Simulation summary

## HfZr2SiC4 (P3m1, No. 156)
r2SCAN results
mass per unit volume: 6.143 g cm⁻³
mean nearest-neighbor separation: 2.060 angstrom
a: 3.514 angstrom
c lattice constant: 11.04 angstrom
mean bond length between the Zr site and its 4 nearest neighbours: 2.174 angstrom

## LaCoH6 (R-3m)
PBEsol results
mass per unit volume: 5.269 g cm⁻³
mean nearest-neighbor separation: 1.643 angstrom
a: 4.494 angstrom
c lattice constant: 11.02 angstrom
mean bond length between the Co site and its 6 nearest neighbours: 1.524 angstrom

## Fe9Al2Pt (P-3m1)
PBEsol results
mass per unit volume: 8.831 g cm⁻³
mean nearest-neighbor separation: 2.536 angstrom
a: 5.113 angstrom
c lattice constant: 6.244 angstrom
mean bond length between the Pt site and its 12 nearest neighbours: 2.566 angstrom

## CrN (P-6m2, No. 187)
r2SCAN results
mass per unit volume: 6.856 g cm⁻³
mean nearest-neighbor separation: 2.013 angstrom
a: 2.671 angstrom
c lattice constant: 2.588 angstrom
minimum distance from Cr to any other atom: 2.013 angstrom
observed: CrN (fcc, Fm-3m): density = 6.12 g/cm³

## Ru5CoPd3Pt (Pmm2)
PBEsol results
mass per unit volume: 13.18 g cm⁻³
mean nearest-neighbor separation: 2.588 angstrom
a: 2.667 angstrom
unit-cell edge length b: 3.826 angstrom
c lattice constant: 13.32 angstrom
mean bond length between the Ru site and its 12 nearest neighbours: 2.679 angstrom

## Sr2AuSbO6 (C2/m, No. 12)
r2SCAN results
mass per unit volume: 6.845 g cm⁻³
mean nearest-neighbor separation: 2.070 angstrom
a: 11.05 angstrom
unit-cell edge length b: 5.444 angstrom
c lattice constant: 5.113 angstrom
β (conventional cell): 111.5 °

## hexagonal La2O2S (P-3m1, No. 164)
PBEsol results
mass per unit volume: 5.915 g cm⁻³
mean nearest-neighbor separation: 2.520 angstrom
a: 4.016 angstrom
c lattice constant: 6.872 angstrom
mean bond length between the La site and its 4 nearest neighbours: 2.402 angstrom
observed: density = 5.77 g/cm³, a = 4.04 Å (hexagonal)

## BaSrCaPbSe4 (P-1, No. 2), P-1 order
HSE06 results
mass per unit volume: 5.319 g cm⁻³
mean nearest-neighbor separation: 3.068 angstrom
a: 8.847 angstrom
unit-cell edge length b: 8.873 angstrom
c lattice constant: 11.69 angstrom

## Sc2Ti2CrAl3 (I-4m2, No. 119)
r2SCAN results
mass per unit volume: 3.921 g cm⁻³
mean nearest-neighbor separation: 2.759 angstrom
a: 4.571 angstrom
c lattice constant: 12.92 angstrom
mean bond length between the Cr site and its 8 nearest neighbours: 2.755 angstrom

## Sn4Zn4SeSTe6 (P-1, No. 2)
r2SCAN results
mass per unit volume: 6.193 g cm⁻³
mean nearest-neighbor separation: 2.764 angstrom
a: 7.381 angstrom
unit-cell edge length b: 8.206 angstrom
c lattice constant: 8.491 angstrom
mean bond length between the Zn site and its 6 nearest neighbours: 2.969 angstrom

## VPd (P4/mmm, No. 123)
r2SCAN results
mass per unit volume: 9.389 g cm⁻³
a: 2.666 angstrom
c lattice constant: 3.915 angstrom
mean bond length between the Pd site and its 12 nearest neighbours: 2.701 angstrom

## Yb3PbC (Pm-3m, No. 221)
r2SCAN results
mass per unit volume: 10.22 g cm⁻³

## HfSb (Fm-3m, No. 225)
r2SCAN results
mass per unit volume: 10.29 g cm⁻³
mean nearest-neighbor separation: 2.893 angstrom
a: 5.787 angstrom
minimum distance from Hf to any other atom: 2.893 angstrom

## Na2YScTe4 (P2/m, No. 10)
PBEsol results
mass per unit volume: 4.873 g cm⁻³
mean nearest-neighbor separation: 3.017 angstrom
a: 7.394 angstrom
unit-cell edge length b: 4.270 angstrom
c lattice constant: 7.845 angstrom
β (conventional cell): 108.3 °

## CaBiTe2Br (C2/m, No. 12)
r2SCAN results
mass per unit volume: 5.257 g cm⁻³
mean nearest-neighbor separation: 2.957 angstrom
a: 15.04 angstrom
unit-cell edge length b: 4.377 angstrom
c lattice constant: 11.27 angstrom
β (conventional cell): 95.62 °

## perovskite KNiF3 (Pm-3m, No. 221), -1.5% biaxial strain in the (001) plane
r2SCAN results
mass per unit volume: 4.122 g cm⁻³
mean nearest-neighbor separation: 2.139 angstrom
min. K–1NN distance: 2.782 angstrom
longest K bond length in the first coordination shell: 2.815 angstrom
strain component in the direction normal to (001): 0.877 %
observed: unstrained KNiF3 (perovskite, Pm-3m): density = 3.978 g/cm³ (298 K, X-ray density, X-ray powder diffraction)